{"formula": "loss of one H atom from adsorbed (CH₃)₃CNH₂ to the Mo(110) surface, leaving CH₃C(CH₂)(CH₃)NH₂* and H*, at a bromine precoverage of 5.3 atoms per nm²", "case": "slab cell with a surface area of 1.12 nm²", "xc": "rev-vdW-DF2", "remark": "this method missed its lab check on clean surfaces' barriers; the layer rearranges into a higher form than its reference, and a lower one may exist", "reaction barrier measured from the adsorbed reactant [eV]": 0.82, "transition-state energy relative to that on the clean surface, both referenced to the gas phase [eV]": 0.58}
{"formula": "Ni(CH₂CHCH₂)_ads → Ni(CH₂CHCH)_ads + H_ads on aluminum-terminated NiAl(100)", "xc": "optB88-vdW//rev-vdW-DF2", "remark": "the same calculation in rev-vdW-DF2 missed its lab check", "reaction barrier measured from the adsorbed reactant [eV]": 0.84}